First-principles data

[DFT (PBE)] CdZnSeTe [Pmm2], -2.4% biaxial strain in the (100) plane: theoretical direct band gap = 0.632 eV
[DFT (r2SCAN)] BiAlO3 [R32]: lowest optical phonon frequency at Γ (imaginary shown as negative) = 70.78 cm⁻¹
[DFT (PBE)] Ti2W5 [Fmmm], +2% uniaxial strain along [100], other dimensions held: mean density of states in a window of roughly ±0.2 eV centred on E_F = 0.861 states/eV per atom
[HSE06@PBE] Sn3SiO8 [Cmmm], +1% uniaxial strain along [001]: theoretical E_g = 2.7 eV